Computed values

At the RPBE//rev-vdW-DF2 level, the elementary step cyclo[C(CCH2)CHCH(O)CHCHCH]* + O* -> cyclo[C(CCH)CHCH(O)CHCHCH]* + OH* on the Mo(111) surface (remark: not checked against measurements) shows a ΔE_rxn (species adsorbed separately) of 0.20 eV.
According to RPBE//rev-vdW-DF2, the reaction CHCCHCHCCH* → CHCCHCHCC* + H* on Ru(10-11) (remark: not checked against measurements) has a ΔE_rxn (species adsorbed separately) of -0.26 eV.
According to rev-vdW-DF2//r2SCAN+rVV10, the reaction MoCl5 → MoCl4* + Cl* at a full inhibitor layer of aniline (bound by aniline → C6H6N* + H*; 4.5 per nm²) on bare (001) face of TiSi2 in the C54 structure (Strukturbericht notation) (1.57 nm² periodic slab model) (remark: not checked against measurements; other bonds change too; the inhibitors move aside, over an unknown barrier; the slab has a lower form) has a ΔE, separated reactants → adsorbed products of -0.21 eV.
At the HSE06-D3(BJ)//r2SCAN+rVV10 level, the etch step (*Si)GeCl3 → *SiCl + GeCl2(g) (GeCl2 leaving; once the site has reacted with 2 Cl2; Ge in place of the reacting Si atom) on Si(100)-(2×1), with one Cl on each dimer atom (1.18 nm² cell) (remark: not checked against measurements; includes the strain of a crowded layer) shows a ΔE_rxn (to adsorbed products) of -0.73 eV.
According to RPBE//r2SCAN+rVV10, the etch step (*O)3Si(CH3) + HF(g) + NH3(g) → (*O)3SiF + CH4(g) + NH3(g) (HF replacing CH3, with NH3 as the proton's relay) on amorphous SiO2 with a surface Si-CH3 density of 4.1 nm⁻² (Si site with initial Si-O bond lengths of 1.62, 1.64 and 1.67 Å and Si-C of 1.85 Å, cleavage of the 1.85 Å bond, 1.45 nm² surface cell) (remark: not checked against measurements; may include the release of crowding strain; one patch of a glass that a learned potential made; one site of one small amorphous model) has a relative energy of the separated products (separated reactants = 0) of -1.66 eV, a reaction energy from separated reactants to adsorbed products of -1.61 eV and a ΔE_des for removal of both gas-phase products of -0.05 eV.
According to optB88-vdW//r2SCAN+rVV10, the reaction Mo(NtBu)2(NMe2)2 → Mo(NtBu)2(NMe2)* + NMe2* (Mo(NtBu)2(NMe2)2 = bis(tert-butylimido)bis(dimethylamido)molybdenum) at a full inhibitor layer of ethanol (bound by EtOH → C2H5O* + ½ H2; 6.7 per nm²), less one molecule per cell, on bare W(110) (1.48 nm² cell) (remark: not checked against measurements; a product has no bond to the surface, and might desorb; the reference layer relaxed to a lower form) has a ΔE, separated reactants → adsorbed products of 0.56 eV.
At the RPBE//rev-vdW-DF2 level, the reaction MoBr2* → MoBr* + Br* on Si-terminated tetragonal MoSi2(112) (remark: this method puts whole depositions too far uphill) shows a ΔE_rxn (species adsorbed separately) of -0.21 eV.
According to RPBE//rev-vdW-DF2, the reaction AlH(CH3)2Cl* + ScCl2* → Al(CH3)2Cl* + ScHCl2* on Al/Sc-terminated Al3Sc(111) (remark: this method puts whole depositions too far uphill) has a ΔE_rxn (species adsorbed separately) of -0.10 eV.
At the ωB97M-V//r2SCAN+rVV10 level, the reaction O-H* + HfCpCl3 → O-HfCl3* + CpH (HfCpCl3 = trichloro(cyclopentadienyl)hafnium) on amorphous TiO2 with 4.1 OH per nm² (1.46 nm² cell) (remark: not checked against measurements; one patch of a glass that a learned potential made) shows a ΔE, separated reactants → adsorbed products of -1.13 eV, an overall energy change of reaction from isolated reactants to isolated products of -0.47 eV and a product desorption energy of 0.66 eV.
According to rev-vdW-DF2//r2SCAN+rVV10, the etch step XeF2(g) → F (on 3 Rh) + XeF (on 1 Rh) (XeF2 breaking its Xe-F bond) on bare Rh(111) surface (in-plane supercell area: 0.99 nm2) (remark: not checked against measurements; its electronic state is in doubt; r2SCAN+rVV10's magnetism here may be an artefact) has a reaction energy from the separated reactants to the product of -1.85 eV.
According to r2SCAN+rVV10, the reaction MoO2Cl2 → MoO2Cl* + Cl* at a full inhibitor layer of ethanethiol (bound by EtSH → C2H5S* + ½ H2; 5.0 per nm²), less one molecule per cell, on clean (100) surface of TiN (1.78 nm² periodic slab model) (remark: not checked against measurements; its electronic state is in doubt; other bonds change too; the inhibitors move aside, over an unknown barrier) has a ΔE, separated reactants → adsorbed products of -3.03 eV.
According to rev-vdW-DF2, cyclo[CH(SiI2)CHCHCHCH]* → cyclo[CH(SiI)CHCHCHCH]* + I* on CsCl-type RuSi(110) with mixed Ru/Si termination (remark: not checked against measurements) has a ΔE_rxn (species adsorbed separately) of -0.35 eV.
At the optB88-vdW//r2SCAN+rVV10 level, the reaction [C2H6N]* + HfCl4 → Cl* + [C2H6N]HfCl3* at a full inhibitor layer of (dimethylamino)trimethylsilane (bound by SiMe3(NMe2) → SiC3H9* + C2H6N*; 0.8 per nm²) on bare amorphous HfO2 surface (1.19 nm² periodic slab model) (remark: not checked against measurements; in the adsorbed product the ligand only bridges to the surface; one patch of a glass that a learned potential made; other bonds change too) shows a ΔE, separated reactants → adsorbed products of -3.39 eV.
According to r2SCAN+rVV10//rev-vdW-DF2, the transformation of surface-bound Mo(NH3)F into surface-bound Mo(NH2)(HF) on the Mo/N-terminated (001) facet of β-phase Mo2N (remark: this method puts whole depositions too far uphill) has a ΔE_rxn (species adsorbed separately) of 1.09 eV.